| crystal | symmetry | theory | density [g/cm³] | mean distance to the nearest neighbour [Å] | lattice constant a [Å] | lattice constant b [Å] | lattice constant c [Å] | β of the conventional cell [°] |
|---|---|---|---|---|---|---|---|---|
| HgCd5Te6 | Cm, #8 | DFT-r2SCAN | 5.990 | 2.840 | 8.036 | 13.92 | 8.037 | 109.5 |